First-principles data

Crystal; Symmetry; Theory; Remark; Result
monoclinic ordered CuGaTe1.5Se0.5; #5; DFT-HSE06; -; computed band gap 1.34 eV
hexagonal Mg2Cu3Si(10-12) surface; #194; DFT-r2SCAN; on (10−12), C next to Cu, O to Mg and Si; E_ads(dissociated CO2, adjacent fragments, r2SCAN) -1.38 eV